Crystal  Symmetry  Theory  Density [g/cm³]  Mean distance to the nearest neighbour [Å]  Lattice constant a [Å]  Lattice constant b [Å]  Lattice constant c [Å]  Β of the conventional cell [°]
Cs6H4IBr  No. 12  DFT (r2SCAN)  3.548  3.312  25.05  4.802  8.313  109.3